{"formula": "the Rh adatom on Al/Rh-terminated CsCl-type RhAl(211)", "case": "ideal cut", "xc": "RPBE + transition-state theory with r2SCAN vibrations", "remark": "the same calculation in r2SCAN missed its lab check on pure metals' adatoms; this ideal face wouldn't be stable in equilibrium", "decimal logarithm of the defect diffusivity in cm²/s for surface migration along [01-1] at 300 °C": -18.5, "decimal logarithm of the thickness-weighted surface mass diffusivity δD in cm³/s at 100 °C, [01-1] direction, in the stoichiometric crystal": -48.5, "decimal logarithm of the thickness-weighted surface mass diffusivity δD in cm³/s at 300 °C, [01-1] direction, in the stoichiometric crystal": -34.4, "decimal logarithm of the thickness-weighted surface mass diffusivity δD in cm³/s at 400 °C, [01-1] direction, in the stoichiometric crystal": -30.5}
{"formula": "a-InGaZnO4 obtained at a quenching rate of 3 K ps⁻¹", "case": "In atom (neighbours O at 2.12, 2.12, 2.27, 2.40 and 2.46 Å; H at 1.75 Å; nearest metal In at 3.23 Å; 1.75 Å from the defect) at an O vacancy holding one H (charge -1; as H on metal; the missing O was bonded to 2 In and 1 Ga; nearest metals Ga at 1.5 Å, In at 1.8 Å, In at 2.3 Å, Zn at 3.1 Å and Zn at 3.2 Å)", "xc": "r2SCAN meta-GGA", "remark": "such values missed their lab check, which had only other elements; a learned potential made the glass; it may ionize in a larger cell; metals trap two of the electrons, and in HSE06 such forms are almost never as stable as charge +1", "C_Q (e²qQ/h) of ¹¹⁵In [MHz]": -239, "quadrupolar asymmetry parameter ηQ": 0.09}
{"formula": "(2×2)-O_hcp/Ru(0001) at θ_O = 0.25", "case": "Si atom (in Cl2Si; bonded to 2 Cl, and to O and Ru of the surface) of reacted SiHCl3 (split into Cl2Si (on O and Ru), H (on Ru) and Cl (on Ru)), surface coverage 0.99 nm⁻²", "xc": "r2SCAN on r2SCAN+rVV10 geometries", "remark": "other products may be lower", "ground-state partial charge on Si from Bader analysis [e]": 2.31, "Bader charge on core-ionised Si, counting the hole's positive charge [e]": 1.73, "adsorbate's uptake of Bader electrons in response to core ionisation (overstates the charge transfer)": 1.17}
{"formula": "tungstenite (WS2)", "sg": "P63/mmc", "case": "Ti substitutional on W (Ti_W), 2H polytype, at the measured lattice, charge -2, atom: S with 1 Ti at 2.40 Å and 2 W at 2.40 Å, 2.4 Å from the defect", "xc": "r2SCAN meta-GGA", "ground-state q_Bader(S) [e]": -0.78, "S Bader charge variation ΔQ with respect to the perfect lattice [e]": -0.10}
{"formula": "gas-phase dissociative ionization e⁻ + guan → (CH3)2CHNC(N(CH3)2)NC(CH3)2 + H⁺ + 2 e⁻", "case": "parent molecule: the neutral radical of the N,N'-diisopropyl-2-dimethylamidoguanidinato ligand", "xc": "r2SCAN-D4//ωB97X-D3(BJ)", "remark": "not checked against measurements", "thermochemical threshold Eth(0 K) [eV]": 14.84}
{"formula": "atomic N adsorbed on θ-TaN(0001), with a full layer of NH in the places of the next N", "case": "coverage of 1.12 nm⁻²", "xc": "rev-vdW-DF2", "remark": "not checked against measurements; an idealized termination; a bond of the surface opens", "adsorption energy (negative if bound) [eV]": -3.83, "adsorption energy using one-half the total energy of free N2 as the zero [eV]": 1.33}
{"formula": "interstitial H near the interface of amorphous HfO2 on amorphous SiO2", "case": "0.4 Å into the amorphous SiO2 from interface 2, bonded to 1 O at charge +1, bonded to 1 Si at charge -1, Fermi level at the VBM of amorphous HfO2, against H2 molecules", "xc": "r2SCAN meta-GGA", "remark": "one site in one model; not converged with the cell's size; its depth differs with its charge; not checked against measurements", "formation energy of the -1 charge state [eV]": 3.14}
{"formula": "SiMe3Cl adsorbed on GaN(0001), with NH2 on three in four of the top Ga atoms and NH3 on the rest", "case": "coverage 0.95 per nm², intact", "xc": "r2SCAN+rVV10", "remark": "not checked against measurements; the slab has an unscreened polarization field", "adsorption energy (negative if bound) [eV]": -0.44}
{"formula": "diamond cubic Si", "case": "substitutional Cd dopant (Cd_Si), charge -2, atom: Si with 3 Si at 2.32 Å and 1 Cd at 2.48 Å, 2.5 Å from the defect", "xc": "HSE06 ΔSCF on r2SCAN geometries", "remark": "such values missed their lab check; one k-point can split like atoms by about 0.3 eV; the frozen core may make Si's shifts 10 to 20% too large", "Si 2p binding energy shift with respect to the pristine bulk [eV]": -1.39}
{"formula": "monoclinic HfO2", "sg": "P21/c", "case": "La on Hf's site next to a vacancy of O, on the O site with 3 Hf neighbours at a mean 2.08 Å, net spin 1 μB at charge 0 and 0 μB at charge -1", "xc": "HISS", "remark": "this method missed its lab check", "charge-state transition level (0/1-) referenced to the VBM [eV]": 5.25, "charge-state transition level (0/1-) under the CBM [eV]": 1.32}
{"formula": "Mo(110) with 5.4 Cl/nm² on the terrace", "case": "etch step *MoO2Cl + *Cl → MoO2Cl2(g) (the Mo is an adatom, and takes Cl from the terrace), cell area 1.12 nm²", "xc": "rev-vdW-DF2//r2SCAN+rVV10", "remark": "not checked against measurements; the initial surface has a lower form", "ΔE_rxn (to separated products) [eV]": 4.16, "reaction energy to the adsorbed products, before desorption [eV]": -0.25}
{"formula": "zinc-blende GaP", "case": "Sb substitutional on P (Sb_P), at the chemical-potential limit giving the lowest formation energy, Δμ(Sb) = 0 eV, Δμ(P) = -0.58 eV (elemental references)", "xc": "r2SCAN with HSE06 band edges", "remark": "the defect may not keep this charge in a larger cell; not checked against measurements", "formation energy in the +2 charge state with the Fermi level at the valence band maximum [eV]": 0.99, "formation energy in the +1 charge state with the Fermi level at the valence band maximum [eV]": 0.67}